With HSE06, we obtain for the (1 0 1) surface of tetragonal YAuBi2 (P4/nmm, no. 129) (thickness t = 8.3 Å) a work function of 4.20 eV. With r²SCAN, we obtain for the (1 1 0) surface of tetragonal NiAl5 (P4/mmm, no. 123) (thickness t = 5.9 Å) a work function of 4.52 eV. With HSE06, we obtain for a (100) film of Ta4N5 (about 14 Å thick) a work function of 2.91 eV. Calculations on the (11-20) surface of rhombohedral Mn3Fe5 (R-3m, no. 166) (thickness t = 4.8 Å) with r²SCAN (remark: doubtful) yield a work function of 3.97 eV. With HSE06, we obtain for a (010) film of Ta2NbAsP2 (about 15 Å thick ({10-10} on the underlying hexagonal axes), with W for the outermost Ta) a work function of 4.54 eV. With r2SCAN+D4, we obtain for the (11-20) surface of In2AlN3 (P-3m1) (7.9 Å film) a work function of 4.54 eV. With r²SCAN, we obtain for the (1 0 0) surface of tetragonal PuRu2Si2 (I4/mmm, no. 139) (thickness t = 8.2 Å) a work function of 4.30 eV. Calculations on the (110) surface of Y2CoAl (P4/mmm) (7.2 Å film) with PBEsol yield a work function of 3.59 eV. Calculations on a 2D sheet of monoclinic TiSbSe4 (C2/m, no. 12) (3 monolayers) with r2SCAN+D3(BJ) (remark: doubtful) yield a work function of 5.70 eV. With HSE06, we obtain for the (1 1 0) surface of tetragonal Sc5Bi4Te (I4/m, no. 87) (thickness t = 13.2 Å) a work function of 3.74 eV. With HSEsol, we obtain for the (1 0 0) surface of tetragonal NiAg2Al4 (I4mm, no. 107) (thickness t = 5.7 Å) (remark: doubtful: the cells may differ in a second way, such as a distortion that only some of them made, so their differences needn't come from the stated change) a work function of 4.31 eV. Calculations on Sb substituting for Ti in a sheet of HfZrTi2S8 (substituted fraction x = 1/6) with optB88-vdW yield a work function of 6.27 eV. With LDA, we obtain for the (1 0 0) surface of orthorhombic TaNb2Ru5 (Pbam, no. 55) (thickness t = 5.4 Å) a work function of 4.09 eV. Calculations on the (1 0 0) surface of tetragonal Sc2Zn2Al (P4/mbm, no. 127) (thickness t = 10.1 Å) with PBEsol yield a work function of 3.42 eV. With PBEsol, we obtain for P substituting for Sb in a sheet of GeSbTe3 (substituted fraction x = 1/8) a work function of 4.84 eV. Calculations on the (1 0 0) surface of tetragonal LaPdCuSn2 (P4/nmm, no. 129) (thickness t = 6.7 Å) with r²SCAN yield a work function of 4.00 eV.